Simulation summary

| compound | symmetry | theory | Fermi speed [10⁵ m/s] |
|---|---|---|---|
| ThPaPt₂ | P2₁/c | r²SCAN | 2.20 |
| Sc₃Ir | Pnma | r²SCAN | 2.15 |
| YRu₃Si₂ | P6/mmm | r²SCAN | 5.37 |
| NaPd₃ | R3̄m | r²SCAN | 4.29 |
| La₇Pt₃ | P6₃mc | r²SCAN | 1.97 |
| La₃Ru | Pnma | r²SCAN | 1.92 |
| Zr8Ti2Sb7 | P-31m | r²SCAN | 2.27 |
| Sc₂RuIn | P4/mmm | r²SCAN | 6.70 |
| Y₃Tc₃Ga₈ | Immm | r²SCAN | 3.48 |
| YIrAl | Pnma | r²SCAN | 3.95 |
| Zr₃In₄ | P4/mbm | r²SCAN | 2.35 |
| NP-LaPtSn | - | r²SCAN | 3.45 |
| Nb2V3Ga | Cm | r²SCAN | 1.53 |
| ZrTc2 | P63/mmc | r²SCAN | 3.36 |
| C15 TaV₂ | - | r²SCAN | 1.77 |
| Y₃Ni₂Ru₄Sn₅ | Immm | r²SCAN | 2.61 |
| Pd₃As | I4̄ | r²SCAN | 3.26 |
| Lu3Sc3Ru2 | C2 | r²SCAN | 1.76 |
| TcAs | P6̄2c | r²SCAN | 2.30 |
| Y₂Re₂C₃ | C2/m | r²SCAN | 4.22 |
| A15 Ti₃Ir | - | r²SCAN | 2.59 |
| Sc₅Pt₂Bi | I4/mcm | r²SCAN | 1.68 |
| V-phase Sc₂AlSi₂ | - | r²SCAN | 4.81 |
| Ta₂V₃Ga | R3̄m | r²SCAN | 2.90 |
| Y₂OsSi₂ | C2/m | r²SCAN | 2.88 |
| Sc₂PtCd | Fm3̄m | r²SCAN | 5.30 |
| La₄Pt₂Au | C2/c | r²SCAN | 2.23 |
| BaCu₃TeS₂ | Ama2 | r²SCAN | 3.01 |
| ScCd₃ | P6₃/mmc | r²SCAN | 5.51 |
| Y3Ir | Pnma | r²SCAN | 1.75 |
| PaUCo₂ | Pmma | r²SCAN | 3.34 |
| Sc₅Ge₃ | P6₃/mcm | r²SCAN | 1.98 |